First-principles data

r2SCAN run on LaMg4Pt2 intermetallic (#136) finished: V/N = 21 Å^3/atom
r2SCAN+U shifted to the HSE06 gap run on cobalt chromium tungsten oxide (CoCrWO6) (#102) finished: ordinary refractive index at 589 nm = 2.62, real part of the refractive index for E ∥ c at 589 nm = 2.77
r2SCAN+U+rVV10 run on sodium chromium chloride (NaCrCl4) (#15) finished: density of states effective mass for electrons = 11 m₀, effective DOS N_c (T = 300 K) = 9.4e+20 cm⁻³, gap to the next-higher conduction band in the same spin channel = 0.00 eV, separation between the spin-up and spin-down conduction band minima = 1.11 eV, m_h = 3.2 m₀, hole DOS effective mass = 1.9 m₀
r2SCAN run on AgAl7 intermetallic (#166) (remark: metallic, and in good metals electrons carry most of the heat) finished: bulk/shear modulus ratio = 2.28, P-wave velocity V_P = 6.32 km/s, transverse elastic wave velocity v_t = 3.32 km/s, average sound speed v_avg = 3.71 km/s, Debye temp. = 438 K, lower limit of lattice thermal conductivity = 1.1 W/(m K)
r2SCAN run on YHO (#166) finished: average electron effective mass = 0.84 m₀
r2SCAN run on G-phase Zr6Ni7Al16 (remark: metallic, and in good metals electrons carry most of the heat) finished: bulk/shear modulus ratio = 1.41, P-wave velocity V_P = 7.20 km/s, transverse elastic wave velocity v_t = 4.35 km/s, average sound speed v_avg = 4.81 km/s, Debye temp. = 581 K, lower limit of lattice thermal conductivity = 1.5 W/(m K)
r2SCAN+rVV10 run on KNbOI4 (#5) finished: average atomic basin volume of potassium from Bader analysis = 21.3 Å3, average atomic basin volume of niobium from Bader analysis = 12.7 Å3, average atomic basin volume of oxygen from Bader analysis = 15.4 Å3, average atomic basin volume of iodine from Bader analysis = 45.1 Å3
r2SCAN run on CaPd6Al4 intermetallic (#187) finished: NN Pd–Al separation = 2.50 angstrom, NN Ca–Pd separation = 3.17 angstrom